Computed values

[ωB97M-V//ωB97X-D3(BJ)] gaseous SiFClI2, name: chlorofluorodiiodosilane: vertical ionization potential = 9.87 eV, adiabatic ionization energy = 9.62 eV
[B2GP-PLYP-D3(BJ)//ωB97X-D3(BJ)] gaseous GaMe2(CH2SiMe3), name: dimethyl(trimethylsilylmethyl)gallium: vertical ionization potential = 8.96 eV
[PBE0-D3(BJ)//ωB97X-D3(BJ)] gaseous NiCl2(OMe2), name: dichloro(dimethyl ether)nickel (remark: not checked against measurements): vertical ionization potential = 9.88 eV, vertical EA = 1.86 eV, adiabatic electron affinity (AEA) with the anion as a loose complex of fragments = 2.22 eV, VDE of the anionic complex of weakly interacting fragments = 3.13 eV
[ωB97M-V//ωB97X-D3(BJ)] gaseous Hf(OMe)4(AsH3), name: (arsine)tetramethoxohafnium (remark: not checked against measurements): vertical ionization potential = 9.31 eV, adiabatic ionization energy (rearranged cation) = 7.27 eV, adiabatic EA with rearrangement of the anion = 0.07 eV, vertical detachment energy of the isomerized anion = 2.64 eV
[ωB97M-V//ωB97X-D3(BJ)] gaseous Ga(CF3), name: (trifluoromethyl)gallium: vertical ionization potential = 9.18 eV
[r2SCAN-D4//ωB97X-D3(BJ)] gaseous InHBr, name: bromohydridoindium (remark: not checked against measurements): vertical ionization potential = 8.32 eV, adiabatic ionization energy = 7.37 eV, vertical EA = 1.61 eV, adiabatic electron affinity = 2.13 eV, VDE (anion) = 2.38 eV
[PBE0-D3(BJ)//ωB97X-D3(BJ)] gaseous ZnO, name: zinc monoxide (remark: not checked against measurements; not a one-electron transition, so may not be a spectrum's first strong band; the neutral has a lower form): vertical ionization potential = 8.98 eV
[ωB97M-V//ωB97X-D3(BJ)] gaseous IrI4, name: iridium tetraiodide (remark: not checked against measurements; spin-contaminated): vertical ionization potential = 8.45 eV
[B2GP-PLYP-D3(BJ)//ωB97X-D3(BJ)] gaseous LuI2, name: lutetium diiodide (remark: not checked against measurements): vertical ionization potential = 6.84 eV, adiabatic ionization energy = 6.77 eV, adiabatic electron affinity = 1.88 eV
[ωB97M-V//ωB97X-D3(BJ)] gaseous Ir(acac)(CO)2, name: (acetylacetonato)dicarbonyliridium (remark: not checked against measurements): vertical ionization potential = 8.16 eV, adiabatic ionization energy = 7.90 eV, vertical EA = 0.12 eV, adiabatic electron affinity = 0.44 eV, VDE (anion) = 0.69 eV
[PBE0-D3(BJ)//ωB97X-D3(BJ)] gaseous S3, name: trisulfur: vertical ionization potential = 9.66 eV
[B2GP-PLYP-D3(BJ)//ωB97X-D3(BJ)] gaseous BF3(NCMe), name: (acetonitrile)trifluoroboron (remark: not checked against measurements; the double hybrid and the other functionals disagree; an electronic state is unsure): vertical ionization potential = 13.96 eV
[B2GP-PLYP-D3(BJ)//ωB97X-D3(BJ)] gaseous Mo(NtBu)F, name: (tert-butylimido)fluoromolybdenum (remark: not checked against measurements; spin-contaminated): vertical ionization potential = 8.00 eV, adiabatic ionization energy = 7.51 eV, vertical EA = 1.07 eV, adiabatic electron affinity = 1.17 eV, VDE (anion) = 1.21 eV
[B2GP-PLYP-D3(BJ)//ωB97X-D3(BJ)] gaseous Ti(NEt2)2, name: bis(diethylamido)titanium (remark: not checked against measurements): vertical ionization potential = 5.55 eV, adiabatic ionization energy (rearranged cation) = 5.08 eV, vertical EA = 0.01 eV
[B2GP-PLYP-D3(BJ)//ωB97X-D3(BJ)] gaseous O3, name: ozone: vertical ionization potential = 12.69 eV, adiabatic electron affinity = 2.74 eV
[r2SCAN-D4//ωB97X-D3(BJ)] gaseous HfF, name: hafnium monofluoride (remark: not checked against measurements): vertical ionization potential = 7.11 eV, adiabatic ionization energy = 7.02 eV, vertical EA = 0.36 eV
[ωB97M-V//ωB97X-D3(BJ)] gaseous Ge(NMe2)2, name: bis(dimethylamido)germanium (remark: not checked against measurements): vertical ionization potential = 7.71 eV, adiabatic ionization energy = 7.35 eV, adiabatic electron affinity = 0.03 eV, VDE (anion) = 0.42 eV
[ωB97M-V//ωB97X-D3(BJ)] gaseous HfCl4(py), name: tetrachloro(pyridine)hafnium (remark: not checked against measurements): vertical ionization potential = 10.50 eV, adiabatic ionization energy = 9.53 eV, vertical EA = 0.77 eV, adiabatic electron affinity = 1.44 eV, VDE (anion) = 2.14 eV
[CCSD(T)//ωB97X-D3(BJ)] gaseous NiI, name: nickel monoiodide (remark: not checked against measurements; includes a large, rough spin-orbit shift): vertical ionization potential = 8.66 eV
[PBE0-D3(BJ)//ωB97X-D3(BJ)] gaseous Mo(MeCp)2, name: bis(methylcyclopentadienyl)molybdenum: vertical ionization potential = 5.74 eV, adiabatic ionization energy = 5.65 eV
[ωB97M-V//ωB97X-D3(BJ)] gaseous SbCl2(NCO), name: dichloro(isocyanato)antimony (remark: not checked against measurements): vertical ionization potential = 10.88 eV, adiabatic ionization energy = 10.23 eV, vertical EA = 0.46 eV, adiabatic electron affinity = 1.96 eV, VDE (anion) = 3.71 eV
[r2SCAN-D4//ωB97X-D3(BJ)] gaseous TiF4(py), name: tetrafluoro(pyridine)titanium (remark: not checked against measurements): vertical ionization potential = 10.40 eV, adiabatic ionisation energy (cation relaxes to weakly associated fragments) = 9.48 eV, vertical EA = 0.82 eV, adiabatic electron affinity (AEA) with the anion as a loose complex of fragments = 0.70 eV, VDE of the anionic complex of weakly interacting fragments = 2.46 eV
[CCSD(T)//ωB97X-D3(BJ)] gaseous GaMe(PH3), name: methyl(phosphine)gallium (remark: not checked against measurements): vertical ionization potential = 7.46 eV, adiabatic ionization energy = 7.04 eV
[B2GP-PLYP-D3(BJ)//ωB97X-D3(BJ)] gaseous RuH(PF3), name: hydrido(trifluorophosphine)ruthenium (remark: not checked against measurements): vertical ionization potential = 8.25 eV, adiabatic ionization energy = 7.92 eV, vertical EA = 0.75 eV, adiabatic electron affinity = 1.33 eV, VDE (anion) = 2.47 eV
[CCSD(T)//ωB97X-D3(BJ)] gaseous Sc(OH)2, name: dihydroxoscandium (remark: not checked against measurements): vertical ionization potential = 6.15 eV, adiabatic ionization energy = 6.05 eV, vertical EA = 0.74 eV, adiabatic electron affinity = 0.81 eV, VDE (anion) = 0.81 eV
[ωB97M-V//ωB97X-D3(BJ)] gaseous Cu(O2CH)2, name: bis(formato)copper (remark: not checked against measurements; spin-contaminated): vertical ionization potential = 10.61 eV
[PBE0-D3(BJ)//ωB97X-D3(BJ)] gaseous Cu(acac)(PH3), name: (acetylacetonato)(phosphine)copper (remark: not checked against measurements; the double hybrid and the other functionals disagree): vertical ionization potential = 7.42 eV, adiabatic ionization energy = 6.97 eV
[ωB97M-V//ωB97X-D3(BJ)] gaseous AsH(OH), name: hydrido(hydroxo)arsenic (remark: not checked against measurements): vertical ionization potential = 8.37 eV, adiabatic ionization energy = 8.26 eV, vertical EA = 0.61 eV, adiabatic electron affinity = 0.93 eV, VDE (anion) = 1.16 eV
[PBE0-D3(BJ)//ωB97X-D3(BJ)] gaseous RuCl(CO)3, name: tricarbonylchlororuthenium (remark: not checked against measurements): vertical ionization potential = 9.14 eV, adiabatic ionization energy = 8.03 eV, vertical EA = 2.43 eV, adiabatic electron affinity = 2.78 eV, VDE (anion) = 3.57 eV
[B2GP-PLYP-D3(BJ)//ωB97X-D3(BJ)] gaseous BF3(SMe2), name: (dimethyl sulfide)trifluoroboron (remark: not checked against measurements): vertical ionization potential = 10.50 eV, adiabatic ionisation energy (cation relaxes to weakly associated fragments) = 8.74 eV, adiabatic electron affinity (AEA) with the anion as a loose complex of fragments = 0.37 eV, VDE of the anionic complex of weakly interacting fragments = 3.99 eV
[ωB97M-V//ωB97X-D3(BJ)] gaseous P(SH)3, name: tris(sulfanyl)phosphine (remark: not checked against measurements): vertical ionization potential = 8.80 eV, adiabatic ionization energy = 8.45 eV, adiabatic electron affinity (AEA) with the anion as a loose complex of fragments = 1.15 eV, VDE of the anionic complex of weakly interacting fragments = 1.97 eV
[ωB97M-V//ωB97X-D3(BJ)] gaseous SiMe2(OMe), name: methoxodimethylsilicon (remark: not checked against measurements): vertical ionization potential = 7.07 eV, adiabatic ionization energy = 5.83 eV, vertical EA = 0.36 eV, adiabatic electron affinity = 1.03 eV, VDE (anion) = 1.59 eV